First-principles data

ordered Ge0.75Si0.25 in #166, strained +3% in shear between [11-20] and [1-100] by Tersoff (force field) => E_strained − E_unstrained 3.706 meV per atom, shear stress component 1.797 GPa